Simulation summary

We ran RPBE on the Si adatom on the Si-terminated (001) surface of C11b WSi2 (bulk-truncated surface, most stable termination) (remark: not checked against measurements; this ideal face wouldn't be stable in equilibrium; may not be converged with the cell's size) and found that its E_f^eff at 300 °C (relative to stoichiometric bulk) is -1.06 eV.